Q: What does r2SCAN+rVV10 give for a surface Hf atom (bonded to 3 O and 4 F, and to N of the adsorbate; 2.1 Å below the adsorbate-free surface's top heavy atom) beside intact adsorbed pyridine on fluorinated (-111) face of monoclinic-phase HfO₂ carrying 18.3 fluorine atoms per square nanometer (coverage = 0.76/nm2) (remark: the surface is metastable, as it has a lower form; a bond of the surface opens)?
A: The shortest Hf–O bond is 1.96 Å, the longest Hf–O bond length is 2.27 Å, the shortest Hf–F bond is 2.04 Å, the longest Hf–F bond length is 2.42 Å and the hafnium–nitrogen bond distance to the adsorbate is 2.39 Å.

Task: estimate the r2SCAN+rVV10 result for a Hf atom (in C4H12HfO4; bonded to 4 O, and to 2 Cl of the surface) of reacted Hf(OMe)4 (turned into C4H12Cl2HfO4 (with Cl2 from the slab, on Si)) on silicon (100) surface in the 2×1 reconstruction with one chlorine atom bonded to each dimer atom (coverage = 0.85/nm2) (remark: other products may be lower).
Answer: shortest Hf–O bond 1.89 Å, longest Hf–O bond length 2.41 Å, minimum Hf–Cl bond distance to the substrate 2.38 Å, d_max(Hf–Cl) to the surface 2.50 Å and perpendicular height above the outermost heavy atom of the adsorbate-free substrate 1.1 Å

Task: estimate the r2SCAN+rVV10 result for a Hf atom (bonded to 4 O, and to Mo of the surface) of intact adsorbed Hf(OMe)4 on clean Mo(110) (coverage = 0.89/nm2).
Answer: shortest Hf–O bond 1.92 Å, longest Hf–O bond length 2.12 Å, Hf–Mo bond length to the surface 2.78 Å and perpendicular height above the outermost heavy atom of the adsorbate-free substrate 2.4 Å

Task: estimate the r2SCAN+rVV10 result for a Hf atom (in C2H7HfO2S; bonded to 2 O and S, and to 2 O of the surface) of the adsorbed product of the step O-Hf(OMe)3* + H2S → O-Hf(OMe)2(SH)* + MeOH (earlier: Hf(OMe)4 monomer binds at O-H and loses OMe as MeOH) on hydroxylated α-cristobalite SiO₂(101) (single silanols, 4.9 OH/nm²) (coverage = 0.61/nm2) (remark: the product may have lower forms).
Answer: shortest Hf–O bond 1.88 Å, longest Hf–O bond length 1.96 Å, bonded Hf–S distance 2.51 Å, minimum Hf–O bond distance to the substrate 1.95 Å, d_max(Hf–O) to the surface 2.41 Å and perpendicular height above the outermost heavy atom of the adsorbate-free substrate 1.3 Å